First-principles data

At the HSE12s level, the (101) surface of RhPdBi4 (space group P4/mmm) (15.4 Å film) (remark: doubtful: it includes the strain energy of another functional's geometry) shows a surface energy of 0.60 J/m².

According to r2SCAN meta-GGA, tetragonal Zr2TiGa2(101) surface (space group No. 127) (11.6 Å thick layer) has a mean distance to the nearest neighbour of 2.664 Å, a distance between the film's outermost nuclei of 10.67 Å and a shortest distance between two atoms of 2.482 Å.

At the GW (G0W0@r²SCAN) level, a Cr atom occupying a Se lattice site (site 2 of 2) in beta-selenious anhydride (space group No. 26) (1 of 8 replaced) shows a theoretical widest gap near the Fermi level of 3.767 eV and a theoretical gap between filled and empty levels of 3.767 eV.

According to PBEsol+DMFT, Ti2MnSe6 (space group C2/m) has a largest lasting moment of a d shell in the paramagnet of 3.103 μB and a largest instantaneous moment of a d shell of 3.345 μB.

At the DFT (PBEsol) level, tetragonal ScHfTaO6(100) surface (space group No. 102) (7.2 Å thick layer) shows an electron affinity of 4.31 eV.

At the DFT (PBEsol) level, monoclinic Te2SeSO8 (space group No. 8) shows an energy of mixing from TeSeO4 and TeSO4 in the Ima2 structure of -0.711 meV/atom.

At the SOGGA level, P substituting for Si (site 4 of 6) in Si11C (space group P-4m2) (1 in 44) shows a density of states within about 0.4 eV of the Fermi level of 0.134 states/eV per atom.

At the r2SCAN meta-GGA level, Br substituting for S in Np4SO3 (space group Pm-3m) (1 in 4) (remark: doubtful: it includes the strain energy of another functional's geometry) shows a substitution energy of 3.48 eV.

At the PBEsol+DMFT level, the neutral Li interstitial in monoclinic H2MnAsO5 (space group No. 15) (36-atom supercell) (remark: not the ground state) shows a largest lasting moment of a d shell in the paramagnet of 4.755 μB and a largest instantaneous moment of a d shell of 4.779 μB.

At the r2SCAN meta-GGA level, triclinic Ga2Al2S2TeSe3 (space group No. 1) shows a bulk modulus of 33 GPa.

According to r2SCAN meta-GGA, Pb substituting for In in La7In (space group Fm-3m) (1 in 4) has a substitution energy of -0.30 eV.

At the HSEsol level, a Zn atom occupying a Pt lattice site in cubic PtSi2 (space group No. 225) (1 of 16 replaced) shows a density of states within about 0.4 eV of the Fermi level of 0.282 states/eV per atom.